MnGa2 (P4/mmm)
functional: PET-OMat-S (machine-learned potential)
formation energy per atom: -0.19 eV/atom

ordered Ge0.75Si0.25 (P-4m2), at 4 GPa
functional: DFT-PBEsol
mh* (harmonic average over directions): 0.113 m0